Calculated properties

According to r2SCAN meta-GGA, Ca2Pd2Sb (C2/c) has a modulus of rigidity (G) of 26 GPa and an elastic modulus (E) of 70 GPa. At the band alignment (HSE06, as a correction to r²SCAN+rVV10) level, the (0001) surface of TlTbSe2 (R-3m) (remark: 4f levels left out) shows a minimum band offset relative to GaAs (HSE06) of -1.51 eV, a HSE06 hole injection barrier from GaAs at the lowest-energy surface of -1.51 eV and a HSE06 conduction band offset relative to GaAs for the most stable surface of 1.80 eV. At the the Wannier-Mott model (on r²SCAN's masses and permittivity) level, SrMg2N2 (P-3m1) (remark: by the Wannier-Mott model) shows a calculated binding energy of the exciton associated with the optical gap of 0.08 eV. At the DFT-LDA level, a (0001) slab of C40 NbSi2 shows a surface formation energy of 2.60 J m-2.